Calculated properties

At the ωB97M-V//ωB97X-D3(BJ) level, the gas-phase dissociation Al(allyl)⁺ (rearranged) → Al + allyl⁺ (remark: not checked against measurements) shows a fragmentation energy at 0 K of 3.25 eV.

At the ωB97M-V//ωB97X-D3(BJ) level, the breakup of the free Ga(CF3)2⁻ ion into separated Ga(CF3) and CF3⁻ fragments (remark: not checked against measurements) shows a fragmentation energy at 0 K of 2.15 eV.

According to ωB97M-V//ωB97X-D3(BJ), the gas-phase dissociation CF3CH=CHF⁻ → CF3CHCF + H⁻ (parent molecule: (E)-1,3,3,3-tetrafluoropropene) (remark: not checked against measurements; the ion is at best metastable) has a fragmentation energy at 0 K of 3.75 eV.

At the ωB97M-V//ωB97X-D3(BJ) level, formation of the F⁺ fragment ion from gaseous IrFCl2⁺ by neutral loss of IrCl2 (remark: not checked against measurements; a ground state's spin is unsure) shows a fragmentation energy at 0 K of 10.62 eV.

According to ωB97M-V//ωB97X-D3(BJ), the gas-phase reaction CF3CH2CHF2⁺ → CHF2CHCF3⁺ (rearranged) + H (parent molecule: 1,1,1,3,3-pentafluoropropane) (remark: not checked against measurements; the ion is at best metastable) has a fragmentation energy at 0 K of 1.46 eV.

At the ωB97M-V//ωB97X-D3(BJ) level, the gas-phase dissociation BH2(SiH3)⁻ → BH2 + SiH3⁻ (remark: not checked against measurements) shows a fragmentation energy at 0 K of 3.06 eV.

At the ωB97M-V//ωB97X-D3(BJ) level, the gas-phase dissociation Si(vinyl)Cl3⁺ → SiCl3 + C2H3⁺ (remark: not checked against measurements) shows a fragmentation energy at 0 K of 2.70 eV.

At the ωB97M-V//ωB97X-D3(BJ) level, the gas-phase dissociation Ti(SiH3)Cl3⁺ (rearranged) → TiCl3⁺ + SiH3 (remark: not checked against measurements) shows a fragmentation energy at 0 K of 3.14 eV.

At the ωB97M-V//ωB97X-D3(BJ) level, formation of the H⁺ fragment ion from gaseous RuH(CO)4⁺ by neutral loss of Ru(CO)4 (remark: not checked against measurements) shows a fragmentation energy at 0 K of 9.11 eV.

At the ωB97M-V//ωB97X-D3(BJ) level, the gas-phase dissociation GeH3(OiPr)⁻ → GeH2(OiPr) + H⁻ (remark: not checked against measurements; the ion is at best metastable) shows a fragmentation energy at 0 K of 2.06 eV.

At the ωB97M-V//ωB97X-D3(BJ) level, the gas-phase dissociation SiMe2(nPr)⁻ → SiMe2⁻ + nPr (remark: not checked against measurements) shows a fragmentation energy at 0 K of 3.10 eV.

According to ωB97M-V//ωB97X-D3(BJ), gas-phase elimination of an atomic fluorine anion from TaHF⁻ to leave TaH (remark: not checked against measurements; includes a large, rough spin-orbit shift; a ground state's spin is unsure) has a fragmentation energy at 0 K of 4.10 eV.

According to ωB97M-V//ωB97X-D3(BJ), gas-phase elimination of an atomic hydrogen anion from WHCl2⁻ to leave WCl2 (remark: not checked against measurements; a ground state's spin is unsure) has a fragmentation energy at 0 K of 4.03 eV.

According to ωB97M-V//ωB97X-D3(BJ), the gas-phase dissociation ZrEtCl⁻ → ZrEt⁻ + Cl (remark: not checked against measurements) has a fragmentation energy at 0 K of 5.54 eV.

According to ωB97M-V//ωB97X-D3(BJ), the gas-phase dissociation RuMeCl2⁺ → RuMeCl⁺ + Cl (remark: not checked against measurements; a ground state's spin is unsure) has a fragmentation energy at 0 K of 2.55 eV.

At the ωB97M-V//ωB97X-D3(BJ) level, the gas-phase dissociation Ir(Me-amd)(C2H4)⁻ → Ir(Me-amd)⁻ (rearranged) + C2H4 (Me-amd: N,N'-dimethylacetamidinato) (remark: not checked against measurements; includes a large, rough spin-orbit shift) shows a fragmentation energy at 0 K of 2.70 eV.